tetragonal (P42/nmc) phase of Hf<sub>0.5</sub>Zr<sub>0.5</sub>O<sub>2</sub> doped with Mn on 6.25% of cation sites, with 3.12% of the O sites vacant for charge compensation, cell and ions relaxed to zero stress, single Hf<sub>15</sub>Zr<sub>15</sub>Mn<sub>2</sub>O<sub>62</sub> SQS cell; HSE06 (remark: not checked against measurements); mean optical permittivity: 4.52
gas-phase reaction AlH(CH3)F → AlH(CH3) + F; rev-vdW-DF2//PBE0-D3(BJ) (remark: not checked against measurements); reaction enthalpy at 298 K: 672.0 kJ/mol
gas-phase dissociative ionization e⁻ + 4-MeC6H4NH2 → C6H6N (SMILES Nc1cc[c]cc1) + CH3⁺ + 2 e⁻, parent molecule: 4-methylaniline; r2SCAN-D4//ωB97X-D3(BJ); thermochemical threshold energy at 0 K: 14.21 eV
one HF molecule on free-standing graphene with a divacancy whose 4 rim atoms are replaced by O, transition-state structure for through-plane transport; r2SCAN+rVV10; widening of the opening (mean in-plane move of the nearest atoms away from the guest): 0.13 Å; largest displacement of an atom of the sheet: 0.81 Å; deformation energy of the sheet: 1.59 eV; net spin moment: 0.00 μB